First-principles data

According to PET-OMat-S (machine-learned potential), Al$_{2}$GaP$_{2}$Sb (P3m1, no. 156) (under uniaxial strain of +1% in the [0001] direction) has a strain energy of 0.915 meV atom⁻¹ and a σ$_{uniaxial}$ (tensile > 0) of 1.224 GPa. At the SCAN level, GaAl2PAs2 (P3m1) (remark: doubtful: it includes the strain energy of another functional's geometry) shows an E$_{f}$ of -0.57 eV/atom.